When C solute at the 52.2° asymmetric (3 -4 0)/(2 -11 10) boundary, Σ75, in FCC Rh (lowest arrangement found, 5.54 solute atoms per nm²) is calculated with DFT-PBEsol (remark: not checked against measurements; the solute changed the boundary's structure; a lower structure may exist), the segregation energy from its most stable site in bulk Rh (negative if bound) (mean per solute atom) is -0.68 eV.